First-principles data

Q: What does DFT-r2SCAN give for Fe1 Ga3 Ge2 Y3 [P-62m]?
A: The maximum integrated spin magnetization within an atomic sphere is 2.14 μB.

Task: estimate the DFT-r2SCAN result for Cm2Ta2O7Cl2 [C2/m].
Answer: maximum integrated spin magnetization within an atomic sphere 6.44 μB

Task: estimate the r²SCAN+U+rVV10 result for I6 Mn1 Na2 Sr1 [R3].
Answer: maximum integrated spin magnetization within an atomic sphere 4.65 μB

Task: estimate the DFT-r2SCAN result for Cs3 F9 Hg2 Pd1 [P-3m1].
Answer: maximum integrated spin magnetization within an atomic sphere 1.35 μB

Q: What does r²SCAN+U give for Al1 Co1 Cu1 O4 [P4122]?
A: The maximum integrated spin magnetization within an atomic sphere is 2.43 μB and the energy of the lowest competing magnetic order relative to the lowest altermagnetic order is -30 meV per magnetic atom.

Task: estimate the DFT-r2SCAN result for Au1 La2 Mn1 N1 [P4/mmm].
Answer: maximum integrated spin magnetization within an atomic sphere 2.96 μB

Q: What does DFT-r2SCAN give for B1 Co1 Ni1 [Fmmm]?
A: The maximum integrated spin magnetization within an atomic sphere is 1.48 μB.

Task: estimate the DFT-r2SCAN result for Co1 Sc6 Te2 [P-62m].
Answer: maximum integrated spin magnetization within an atomic sphere 1.12 μB

Task: estimate the DFT-r2SCAN result for Ca3 Mn3 N5 [P-1].
Answer: maximum integrated spin magnetization within an atomic sphere 3.27 μB

Q: What does DFT-r2SCAN give for VMnSi [P-62m]?
A: The maximum integrated spin magnetization within an atomic sphere is 2.54 μB.

Q: What does DFT-r2SCAN give for Al1 Co2 Zn1 [P4/mmm]?
A: The maximum integrated spin magnetization within an atomic sphere is 0.82 μB.

Q: What does DFT-r2SCAN give for NiTi4S8 [C2/m]?
A: The maximum integrated spin magnetization within an atomic sphere is 0.97 μB.

Task: estimate the r²SCAN+U result for Ag2 As1 Cu2 O6 [C2/m].
Answer: maximum integrated spin magnetization within an atomic sphere 0.70 μB

Q: What does DFT-r2SCAN give for Li3 Na1 Np2 S6 [C2/m]?
A: The maximum integrated spin magnetization within an atomic sphere is 2.85 μB.

Task: estimate the DFT-r2SCAN result for Cm(SO4)(OH) [P21/c].
Answer: maximum integrated spin magnetization within an atomic sphere 6.47 μB and energy of the lowest competing magnetic order relative to the lowest altermagnetic order -5.0 meV per magnetic atom

Task: estimate the DFT-r2SCAN result for C2 Cr1 In2 V3 [P3m1].
Answer: maximum integrated spin magnetization within an atomic sphere 1.89 μB

Task: estimate the r²SCAN+rVV10 result for Ba5 O1 Sb3 [I4/mcm].
Answer: maximum integrated spin magnetization within an atomic sphere 0.23 μB and energy of the lowest competing magnetic order relative to the lowest altermagnetic order -11 meV per magnetic atom

Q: What does r²SCAN+rVV10 give for Co1 Sc6 Te5 [C2/m]?
A: The maximum integrated spin magnetization within an atomic sphere is 0.35 μB.

Q: What does DFT-r2SCAN give for Cu2 Ni1 S3 [Imm2]?
A: The maximum integrated spin magnetization within an atomic sphere is 0.95 μB.

Q: What does r²SCAN+U give for F9 K3 Mg1 Ni2 [P-3m1]?
A: The maximum integrated spin magnetization within an atomic sphere is 1.75 μB.

Task: estimate the r²SCAN+U result for Mo3 O10 Ra4 [Immm].
Answer: maximum integrated spin magnetization within an atomic sphere 1.25 μB

Q: What does r²SCAN+U give for O3 Pu1 Sc1 [Pnma]?
A: The maximum integrated spin magnetization within an atomic sphere is 4.38 μB and the energy of the lowest competing magnetic order relative to the lowest altermagnetic order is -1.3 meV per magnetic atom.

Q: What does DFT-r2SCAN give for GdB12 [Fm-3m]?
A: The maximum integrated spin magnetization within an atomic sphere is 6.96 μB.

Q: What does r²SCAN+rVV10 give for Cl2 F5 Np1 [P-1]?
A: The maximum integrated spin magnetization within an atomic sphere is 1.73 μB.